r2SCAN+rVV10 gives the reaction Si-O + NH3 → Si-NH2 + H-O of one molecule with one Si-O bond in a-SiO$_{2}$ (in the pre-reactive complex for attack at Si in 4-fold O coordination, at a typical 1.63 Å bond to a leaving O that links 2 Si at an angle of 125°) (remark: a learned potential made the glass) a Bader effective charge of the Si being attacked of 3.28 e, a partial charge (Bader) on the leaving O of -1.63 e, a Bader charge on the N atom of the molecule of -1.19 e and a q$_{Bader}$(transferred H) of 0.41 e.

r2SCAN+rVV10 predicts that the reaction Si-C + HF → Si-F + H-C of one molecule with one Si-C bond in hydrogenated amorphous silicon carbide (SiC:H) with 42% H (modelled as Si40C44H60) (at one 1.91 Å bond picked for a low product, with the attacked Si bonded to 1 H and 3 C, and the leaving C to 1 H and 3 Si at angles of 101°, 103° and 131° to the bond, before the molecule comes) (remark: the glass is a bond-switching model) has a Bader effective charge of the Si being attacked of 2.72 e and a partial charge (Bader) on the leaving C of -2.05 e.

r2SCAN+rVV10 predicts that the reaction Si-O + H2S → Si-SH + H-O of one molecule with one Si-O bond in organosilicate glass (SiCOH) with CH3/Si = 2/3 (Si$_{27}$C$_{18}$O$_{45}$H$_{54}$ model) (initial state with the molecule adjacent, one site selected for a low TS, site geometry: d(Si–O) = 1.63 Å, ∠Si–O–Si = 140°, neighbors: 3 O + 1 C (attacked Si), 2 Si (leaving O)) (remark: the glass is a bond-switching model) has a Bader effective charge of the Si being attacked of 3.15 e, a partial charge (Bader) on the leaving O of -1.65 e, a Bader charge on the S atom of the molecule of 0.02 e and a q$_{Bader}$(transferred H) of 0.00 e.

r2SCAN+rVV10 predicts that the reaction Si-O + H2 → Si-H + H-O of one molecule with one Si-O bond in organosilicate glass (SiCOH) with CH2 as a quarter of its bridges (modelled as Si32C16O48H32) (at one 1.63 Å bond picked as typical, with the attacked Si bonded to 4 O, and the leaving O to 2 Si at an angle of 144° to the bond, at the transition state) (remark: the glass is a bond-switching model) has a Bader effective charge of the Si being attacked of 3.22 e, a partial charge (Bader) on the leaving O of -1.54 e, a partial charge (Bader) on the attacking H of the molecule of -0.64 e and a q$_{Bader}$(transferred H) of 0.60 e.

r2SCAN+rVV10 predicts that the reaction Si-F + H2 → Si-H + HF of one molecule with one Si-F bond in fluorosilicate glass (SiOF) with 7% F (modelled as Si36F8O68) (at one 1.59 Å bond picked for a low transition state, with the attacked Si bonded to F at 1.59, O at 1.61, O at 1.61 and O at 1.61 Å, and the leaving F to 1 Si, in the product) (remark: the glass is a bond-switching model) has a Bader effective charge of the Si being attacked of 3.11 e and a partial charge (Bader) on the attacking H of the molecule of -0.65 e.

r2SCAN+rVV10 predicts that the reaction Si-N + H2S → Si-SH + H-N of one molecule with one Si-N bond in non-crystalline SiCN hydrogenated to 39 at.% H (cell formula Si$_{36}$N$_{22}$C$_{28}$H$_{54}$) (at one 1.71 Å bond picked for a low transition state, with the attacked Si bonded to 4 N, and the leaving N to 1 H and 2 Si at angles of 112° and 127° to the bond, at the transition state) (remark: the glass is a bond-switching model; the attacked bond doesn't fully break; a higher saddle may lie on the way; the product is barely a minimum) has a Bader effective charge of the Si being attacked of 3.00 e, a partial charge (Bader) on the leaving N of -1.76 e, a Bader charge on the S atom of the molecule of -0.56 e and a q$_{Bader}$(transferred H) of 0.46 e.

r2SCAN+rVV10 predicts that the reaction Si-O + HF → Si-F + H-O of one molecule with one Si-O bond in a-SiOCN (11 at.% H, Si$_{40}$O$_{40}$N$_{18}$C$_{10}$H$_{14}$ supercell) (at one 1.63 Å bond picked as typical, with the attacked Si bonded to 2 O, 1 N and 1 C, and the leaving O to 2 Si at an angle of 126° to the bond, at the transition state) (remark: the glass is a bond-switching model; the attacked bond doesn't fully break) has a Bader effective charge of the Si being attacked of 3.04 e, a partial charge (Bader) on the leaving O of -1.58 e, a Bader charge on the F atom of the molecule of -0.80 e and a q$_{Bader}$(transferred H) of 0.68 e.

r2SCAN+rVV10 gives the reaction Si-O + H2O → Si-OH + H-O of one molecule with one Si-O bond in amorphous La2Si2O7 (at one 1.59 Å bond picked for a low transition state, with the attacked Si bonded to 4 O, and the leaving O to 1 Si and 2 La at angles of 105° and 141° to the bond, with the molecule beside it, before it reacts) (remark: a learned potential made the glass; other bonds change too) a Bader effective charge of the Si being attacked of 3.21 e, a partial charge (Bader) on the leaving O of -1.53 e, a Bader charge on the O atom of the molecule of -1.37 e and a q$_{Bader}$(transferred H) of 0.64 e.

r2SCAN+rVV10 gives the reaction Si-CH3 + HCl → Si-Cl + CH4 of one molecule with one Si-CH3 bond in Si$_{30}$C$_{10}$O$_{55}$H$_{30}$ model of organosilicate glass (SiCOH) with a methyl-to-silicon ratio of 1:3 (bare network before the molecule enters, at one typical 1.83 Å bond between the target Si center with 3 O and 1 C ligands and a leaving C connected to 3 H and 1 Si at 110, 110 and 112 degrees to that bond) (remark: the glass is a bond-switching model) a Bader effective charge of the Si being attacked of 3.15 e and a partial charge (Bader) on the leaving C of -0.78 e.

r2SCAN+rVV10 gives the reaction Si-N + H2O → Si-OH + H-N of one molecule with one Si-N bond in non-crystalline SiCN hydrogenated to 21 at.% H (cell formula Si$_{46}$N$_{32}$C$_{26}$H$_{28}$) (in the product state for one representative 1.79 Å Si–N bond, attacked Si initially coordinated by 4 N, leaving N by 3 Si at 115° and 124° to that bond) (remark: the glass is a bond-switching model) a Bader effective charge of the Si being attacked of 3.03 e, a partial charge (Bader) on the leaving N of -2.11 e, a Bader charge on the O atom of the molecule of -1.46 e and a q$_{Bader}$(transferred H) of 0.54 e.

r2SCAN+rVV10 gives the reaction Si-O + HF → Si-F + H-O of one molecule with one Si-O bond in a-Al$_{2}$SiO$_{5}$ (at one 1.7 Å bond picked as typical, with the attacked Si bonded to 4 O, and the leaving O to 2 Si and 1 Al at angles of 92° and 139° to the bond, with the molecule beside it, before it reacts) (remark: a learned potential made the glass; other bonds change too) a Bader effective charge of the Si being attacked of 3.24 e, a partial charge (Bader) on the leaving O of -1.66 e, a Bader charge on the F atom of the molecule of -0.83 e and a q$_{Bader}$(transferred H) of 0.72 e.

r2SCAN+rVV10 predicts that the reaction Si-O + H2O → Si-OH + H-O of one molecule with one Si-O bond in amorphous ZrSiO4 (at one 1.64 Å bond picked as typical, with the attacked Si bonded to 4 O, and the leaving O to 1 Si and 2 Zr at angles of 113° and 132° to the bond, in the product) (remark: a learned potential made the glass; other bonds change too) has a Bader effective charge of the Si being attacked of 3.22 e, a partial charge (Bader) on the leaving O of -1.32 e, a Bader charge on the O atom of the molecule of -1.43 e and a q$_{Bader}$(transferred H) of 0.62 e.